Calculated properties

According to MACE-MPA-0 (machine-learned potential), SnGe2N4 (space group Pm) (-2.25% uniaxial strain along [100]) has an elastic strain energy of 2.181 meV atom⁻¹ and an axial stress under uniaxial loading (tensile positive) of -2.099 GPa. At the PBEsol level, Co3Au3Sn2 (space group Amm2) (-3% uniaxial strain along [100], other dimensions held) shows a density of electronic states g(E) within roughly 0.2 eV on either side of the Fermi level of 1.119 states/eV per atom, a spin polarization around the Fermi energy of -61.12 % and a largest local spin magnetic moment μ_spin of 1.525 μB. According to r2SCAN, a sheet of Sb2Te2S has an E_vac − E_VBM of 5.2 eV. According to r2SCAN, Ga3Al5N8 (space group P3m1) (P3m1 order with 25% unlike pairs) (remark: doubtful: it includes the strain energy of another functional's geometry) has an E_rel (reference: P3m1 ordering, 38% unlike pairs) of -0.530 meV atom⁻¹. At the PET-OMat-S (machine-learned potential) level, Ti5Co11 (space group No. 99) shows a ΔH_f of -0.2 eV per atom. At the LDA level, InAlPSb (space group R3m) (+2% biaxial strain in the (0001) plane, other dimensions held) shows a density of electronic states g(E) within roughly 0.2 eV on either side of the Fermi level of 0.059 states/eV per atom and an average in-plane normal stress (+ tensile, − compressive) of 2.493 GPa. Experiment gives Cr3Ge (Pm-3n) a band gap of 0 eV (A15, a metal, no gap). At the PBEsol level, Cr3Ge (space group No. 223) shows a calculated energy band gap of 0.0 eV. According to PBE, GaB5N5P (space group P3m1) (remark: doubtful: the gap is so narrow that the bands may be crossed or inverted) has a calculated lowest direct bandgap of 0.356 eV. According to LDA, SiSn (space group No. 186) has a volume of 26 A^3/atom. According to PBEsol, Li4NbCu3O8 (space group No. 12) ((001)-plane biaxial strain: +4.5%, cell clamped out of plane) has a mean nearest-neighbour distance of 2.014 angstrom, a d_min(O–first shell) of 1.946 angstrom and a distance from oxygen to the furthest atom in its first coordination sphere of 2.278 angstrom. According to AM05, layered LiTiO2 (at the lattice parameters of LiMoO2) has a calculated energy band gap of 0.0 eV. According to mBJ, Al2PAs (space group No. 156) (under uniaxial strain of -0.8% in the [0001] direction) has a calculated lowest direct bandgap of 2.591 eV. At the r²SCAN+rVV10 level, V2S3Te (space group P3m1) shows a calculated energy band gap of 0.0 eV. At the SevenNet-l3i5 (machine-learned potential) level, Sc2GaN3 (space group No. 164) shows a volume of 11 A^3/atom. At the r2SCAN level, cubic SrTiO3 (space group Pm-3m) (-1% uniaxial strain along [001]) shows an elastic strain energy of 1.204 meV atom⁻¹ and an axial stress under uniaxial loading (tensile positive) of -3.161 GPa. At the PET-OMat-S (machine-learned potential) level, Hf3P2Se2S (space group No. 38) shows a volume of 21 A^3/atom.